MgScAu₂, (110)-oriented slab, thickness of about 9 Å, with substitution of the outermost Au by Ag; GGA-PBEsol; calculated E_g 0.0 eV
tetragonal ZrMnRh₂ (space group No. 123), V(Rh)⁰, 32-site supercell, all Δμ = 0 relative to the elemental phases; GGA-PBEsol (remark: not the ground state); formation energy 2.2 eV